Calculated properties

compound  symmetry  case  theory  result
Cd₅Ga₃  Pmmm, no. 47  biaxial ε_∥ = +1%, (010) plane  PBEsol  longest Ga–neighbour distance in the first coordination sphere 3.373 Å; lattice strain perpendicular to the (010) planes -0.882 %
Ga₅AlP₆  Cm, no. 8  biaxial ε_∥ = +1.5%, (001) plane  PBEsol  longest Ga–neighbour distance in the first coordination sphere 2.382 Å; lattice strain perpendicular to the (001) planes -1.111 %
Mg₁₀TlGa  C2, no. 5  biaxial ε_∥ = -1.5%, (001) plane  PBE  longest Ga–neighbour distance in the first coordination sphere 3.156 Å; lattice strain perpendicular to the (001) planes 1.530 %
In2Ga3P2As3  Imm2  -4.5% uniaxial strain along [001]  PBEsol  longest Ga–neighbour distance in the first coordination sphere 2.455 Å; mean ε_trans 1.618 %
GaAlO3  Cm  -2.25% biaxial strain in the (100) plane  PBEsol  longest Ga–neighbour distance in the first coordination sphere 2.070 Å; lattice strain perpendicular to the (100) planes 2.674 %
InGaO3  Cm  +1% uniaxial strain along [001]  PBEsol  longest Ga–neighbour distance in the first coordination sphere 2.087 Å; mean ε_trans -0.467 %
In₃GaSb₂P₂  Cmm2, no. 35  -  PBEsol  longest Ga–neighbour distance in the first coordination sphere 2.634 Å
Ni₂ZnGa  Pmm2, no. 25  uniaxially strained by +0.75% along [001]  PBE  longest Ga–neighbour distance in the first coordination sphere 2.991 Å; mean ε_trans -0.340 %